HSE06 run on theta-aluminum oxide, aluminum–oxygen divacancy (VAl–VO), charge 0, spin 1/2, on the Al site with 4 O at a mean 1.77 Å and the O site with 3 Al at a mean 1.83 Å, about Cs symmetry, nucleus: Al with 4 O at 1.75 to 1.81 Å, 3.13 Å from the atom with the most spin, mean of 2 alike finished: quadrupole coupling constant C_Q(²⁷Al) = 5.82 MHz, EFG asymmetry parameter η = 0.47, Voronoi atomic spin population ρ = -0.001 electrons